Computed values

Calculations on the aqueous cleavage of the Ga-As bond of Ga(OH)2(H2O)-AsH2 (a cluster model of GaAs) by H3PO4 (1 further explicit water, etchant at 1 mol/L, a path on which the metal first binds the new group) with PBE0-D3(BJ)/SMD//B3LYP-D4 (remark: this method missed its lab check; in ωB97M-V/SMD it lies below a neighboring minimum, so is no barrier from that side; includes the metal's uptake of water; the metal may hold too few waters) yield a ΔG(TS3, Ga–As cleavage) vs. separated reactants at 25 °C of -13.9 kJ/mol.

With ωB97M-V/SMD//B3LYP-D4, we obtain for the aqueous cleavage of the Si-Ge bond of Si(GeH3)(OH)2-GeH3 (a cluster model of SiGe) by HF (3 further explicit waters, etchant at 1 mol/L, associative path) (remark: this method missed its lab check; in ωB97M-V/SMD it lies below a neighboring minimum, so is no barrier from that side) a Gibbs free energy change at 25 °C from the isolated reactants to the third transition state (transfer of hydrogen) of 33.0 kJ/mol.

Calculations on the Ge-O bond-breaking step in wet etching of GeO₂ (modeled by the GeCl₃-OGeH₃ cluster) by liquid water (3 further explicit waters, in pure water, associative path) with PBE0-D3(BJ)/SMD//B3LYP-D4 (remark: this method missed its lab check; in ωB97M-V/SMD it lies below a neighboring minimum, so is no barrier from that side) yield a Gibbs free energy change at 25 °C from the isolated reactants to the third transition state (transfer of hydrogen) of 23.0 kJ/mol.

With ωB97M-V/SMD//B3LYP-D4, we obtain for Si-Si bond cleavage in Si(SiH₃)₂(OH)-SiH₃ (a cluster model of silicon) by HF in aqueous solution (6 further explicit waters, etchant at 1 mol/L, associative path) (remark: this method missed its lab check; in ωB97M-V/SMD it lies below a neighboring minimum, so is no barrier from that side) a Gibbs free energy change at 25 °C from the isolated reactants to the third transition state (transfer of hydrogen) of 81.2 kJ/mol.

With LC-ωPBE-D3(BJ)/SMD//B3LYP-D4, we obtain for Si–Si bond cleavage by water in the presence of aqueous F⁻ in the Si model cluster Si(SiH₃)F₂-SiH₃ (3 further explicit waters, etchant at 1 mol/L, associative path) (remark: this method missed its lab check; in ωB97M-V/SMD it lies below a neighboring minimum, so is no barrier from that side) a Gibbs free energy change at 25 °C from the isolated reactants to the third transition state (transfer of hydrogen) of 53.0 kJ/mol.

Calculations on Si-O bond breaking by HF₂⁻(aq) in SiO₂ modeled as a SiF₃-OSi(OH)₂F cluster (3 further explicit waters, etchant at 1 mol/L, associative path) with ωB97M-V/C-PCM//B3LYP-D4 (remark: this method missed its lab check; in ωB97M-V/SMD it lies below a neighboring minimum, so is no barrier from that side) yield a Gibbs free energy change at 25 °C from the isolated reactants to the third transition state (transfer of hydrogen) of -45.4 kJ/mol.

Calculations on the cleavage of the Si-N bond in Si(OH)₂F-NHSiH₃ (a Si3N4 model cluster) by aqueous F⁻ (3 further explicit waters, etchant at 1 mol/L, associative path) with LC-ωPBE-D3(BJ)/SMD//B3LYP-D4 (remark: this method missed its lab check; in ωB97M-V/SMD it lies below a neighboring minimum, so is no barrier from that side) yield a Gibbs free energy change at 25 °C from the isolated reactants to the third transition state (transfer of hydrogen) of 51.4 kJ/mol and a free energy of the Si–N bond-breaking transition state TS4 relative to the isolated reactants at 25 °C of 37.9 kJ/mol.

With ωB97M-V/SMD//B3LYP-D4, we obtain for the wet-etch step in which aqueous OH⁻ cleaves the SiC or SiCO model cluster SiF₃-CH(SiH₃)₂ at the Si-C bond (3 further explicit waters, etchant at 1 mol/L, associative path) (remark: this method missed its lab check; in ωB97M-V/SMD it lies below a neighboring minimum, so is no barrier from that side) a Gibbs free energy change at 25 °C from the separated reactants to the third transition state (4 H transfers) of 44.0 kJ/mol.

Calculations on Ga-P bond breaking by HF(aq) in GaP modeled as a Ga(OH)₂(H₂O)-PH₂ cluster (1 further explicit water, etchant at 1 mol/L, a path on which the metal first binds the new group) with LC-ωPBE-D3(BJ)/SMD//B3LYP-D4 (remark: this method missed its lab check; in ωB97M-V/SMD it lies below a neighboring minimum, so is no barrier from that side; includes the metal's uptake of water; the metal may hold too few waters) yield a ΔG(TS3, Ga–P cleavage) vs. separated reactants at 25 °C of -10.8 kJ/mol.

With ωB97M-V/SMD//B3LYP-D4, we obtain for the aqueous cleavage of the Ga-P bond of Ga(OH)2(H2O)-PH2 (a cluster model of GaP) by acetic acid (3 further explicit waters, etchant at 1 mol/L, a path on which the metal first binds the new group) (remark: this method missed its lab check; in ωB97M-V/SMD it lies below a neighboring minimum, so is no barrier from that side; includes the metal's uptake of water; the metal may hold too few waters) a ΔG(TS3, Ga–P cleavage) vs. separated reactants at 25 °C of -5.7 kJ/mol.

With LC-ωPBE-D3(BJ)/SMD//B3LYP-D4, we obtain for the aqueous cleavage of the Si-F bond of Si(OSiH3)3-F (a cluster model of fluorinated SiO2) by water (3 further explicit waters, in pure water, associative path) (remark: this method missed its lab check; in ωB97M-V/SMD it lies below a neighboring minimum, so is no barrier from that side) a Gibbs free energy change at 25 °C from the isolated reactants to the third transition state (transfer of hydrogen) of 50.9 kJ/mol.

Calculations on Ge-O bond breaking by H₃PO₄(aq) in GeO₂ modeled as a GeCl(OH)₂-OGeH₃ cluster (3 further explicit waters, etchant at 1 mol/L, associative path) with PBE0-D3(BJ)/SMD//B3LYP-D4 (remark: this method missed its lab check; in ωB97M-V/SMD it lies below a neighboring minimum, so is no barrier from that side) yield a ΔG(TS3, Ge–O cleavage) vs. separated reactants at 25 °C of 25.2 kJ/mol.